{"formula": "Ge4NiPt3Ti4", "sg": "P-43m, cubic", "xc": "MS0", "mixing energy relative to TiPtGe and TiNiGe in the F-43m structure [meV atom⁻¹]": 15.25}